Simulation summary

With Stillinger-Weber (force field), we obtain for monoclinic Cd3HgZnS5 (Cm) a bulk modulus B0 of 65 GPa. Calculations on rhombohedral PbAs2Se2Te2 (R-3m) with rVV10 yield a bulk modulus B0 of 40 GPa.